tetragonal Ti2Co5ZnB2 (P4/mbm)
functional: r2SCAN
D(EF): 0.30 per eV per atom

orthorhombic Pd8Bi4Se (Pmm2)
functional: r2SCAN
D(EF): 0.64 per eV per atom

Sc3TiRu4 (P4/mmm)
functional: r2SCAN
D(EF): 0.60 per eV per atom

hexagonal Ti5NbSn3 (P6_3/mcm)
functional: r2SCAN
D(EF): 0.64 per eV per atom

Ba2Pt7Ga12 (P-6)
functional: r2SCAN
D(EF): 0.31 per eV per atom

orthorhombic Pd3Se (Cmcm)
functional: r2SCAN
D(EF): 0.47 per eV per atom

hexagonal CaZnGa (P6_3/mmc)
functional: r2SCAN
D(EF): 0.41 per eV per atom

Gd5Sb3 (P63/mcm)
functional: r²SCAN+rVV10
D(EF): 0.46 per eV per atom